compound	space group	functional	net magnetization [μB per atom]
SrIrGe3	I4mm	r2SCAN	0.00
BiSbS3	R3m	r2SCAN	0.00
Ca5Al5Si3H2	R3m	r2SCAN	0.00
Rb2LiAlF6	Fm-3m	r2SCAN	0.00
ScMoGe	P4/nmm	r2SCAN	0.00
CdSnF4	Pc	r²SCAN+rVV10	0.00
Rb2CdSiO4	P2_1	r2SCAN	0.00
LaCoBe2	R-3m	r²SCAN+rVV10	0.00